Q: What does DFT (LDA) give for the (10-10) surface of Sc3ZnAl3Ge2 (space group P-62m) (11.7 Å film)?
A: The vacuum work function is 3.52 eV.

Q: What does DFT-HSE06 give for the (010) facet of BaSrCdPBi (space group Cmc2₁, #36) (17.0 Å thick)?
A: The theoretical VBM–CBM gap is 0.25 eV.